Computed values

With PET-OMat-S (machine-learned potential), we obtain for half-Heusler ZrPdGe a mean atomic volume of 20 A^3/atom.
With PET-MAD-S 1.6 (machine-learned potential), we obtain for Cu2InBTe3Se [P1, No. 1] a mean atomic volume of 24 A^3/atom.